Calculated properties

Task: estimate the r2SCAN meta-GGA result for Cu3Ag (P21/m).
Answer: imaginary part of the interband dielectric function at 0.5 eV 14, imaginary part of the interband dielectric function at 0.75 eV 3.9, imaginary part of the interband dielectric function at 1 eV 1.5, imaginary part of the interband dielectric function at 1.25 eV 0.78, imaginary part of the interband dielectric function at 1.5 eV 0.49 and imaginary part of the interband dielectric function at 2 eV 5.7

Q: What does r2SCAN+rVV10 give for C₂₆H₃₀Cu₂N₄O₁₀ (P-1)?
A: The ⟨q_Bader⟩(N) is -1.32 e, the ⟨q_Bader⟩(H) is 0.08 e, the ⟨q_Bader⟩(Cu) is 1.19 e, the ⟨q_Bader⟩(C) is 0.49 e and the ⟨q_Bader⟩(O) is -1.22 e.

Task: estimate the r2SCAN meta-GGA result for La2YGaN (P4/mmm).
Answer: partial DOS of La 5d states at EF per eV and La atom 0.58, partial DOS of La 4f states at EF per eV and La atom 0.055, partial DOS of Y 4d states at EF per eV and Y atom 0.63, partial DOS of Ga 4s states at EF per eV and Ga atom 0.003, partial DOS of Ga 4p states at EF per eV and Ga atom 0.075 and partial DOS of N 2p states at EF per eV and N atom 0.035

Q: What does r2SCAN meta-GGA give for Ir₂PtSc₄ (R-3m)?
A: The 400–700 nm absorption cross section per volume of a sphere in water in the small-particle limit is 18 μm²/μm³ and the 700–1350 nm absorption cross section per volume of a sphere in water in the small-particle limit is 4.7 μm²/μm³.